DFT results

Ti on Hf's site in free-standing monolayer 1T-HfS2
functional: rev-vdW-DF2
remark: a lower bound, as the guest's own compounds aren't counted; not checked against measurements
formation energy when neutral (Hf-rich, with Ti from hcp Ti): 0.92 eV
formation energy when neutral (S-rich, with Ti from hcp Ti): -3.79 eV

tellurium atom replacing sulfur in a free-standing 2H-WS2 monolayer
functional: HSE06 hybrid DFT
remark: not checked against measurements
formation energy when neutral (from solid Te and α-S): 1.28 eV

S vacancy filled by CH3 in a freestanding 2H-MoS2 monolayer
functional: r2SCAN+rVV10
remark: the same atoms are lower as another defect; a lower bound, as the guest's own compounds aren't counted; not checked against measurements
formation energy when neutral (Mo-rich, with C from graphite and H from H2 gas): 1.58 eV
formation energy when neutral (S-rich, with C from graphite and H from H2 gas): 2.97 eV

substitutional point defect Sb_B in an unsupported h-BN monolayer
functional: r2SCAN+rVV10
remark: depends on the cell's size; a lower bound, as the guest's own compounds aren't counted; not checked against measurements
formation energy when neutral (B-rich, with Sb from solid Sb): 4.64 eV
formation energy when neutral (N-rich, with Sb from solid Sb): 1.95 eV

silicon atom replacing molybdenum in a free-standing 2H-MoSe2 monolayer
functional: rev-vdW-DF2
remark: a lower bound, as the guest's own compounds aren't counted; not checked against measurements
formation energy when neutral (Mo-rich, with Si from diamond-structure Si): 3.72 eV
formation energy when neutral (Se-rich, with Si from diamond-structure Si): 1.87 eV

Te vacancy filled by SH in a freestanding 2H-MoTe2 monolayer
functional: HSE06 hybrid DFT
remark: a lower bound, as the guest's own compounds aren't counted; not checked against measurements
formation energy when neutral (Mo-rich, with S from α-S and H from H2 gas): -0.62 eV
formation energy when neutral (Te-rich, with S from α-S and H from H2 gas): -0.12 eV

In adatom defect in free-standing monolayer InSe
functional: HSE06 hybrid DFT
remark: depends on the cell's size; not checked against measurements
formation energy when neutral (from solid In): 1.20 eV
formation energy when neutral (In-rich): 1.20 eV
formation energy when neutral (Se-rich): 2.49 eV

manganese atom replacing tungsten in a free-standing 2H-WSe2 monolayer
functional: r2SCAN+rVV10
remark: not checked against measurements
formation energy when neutral (from α-Mn and bcc W): 1.37 eV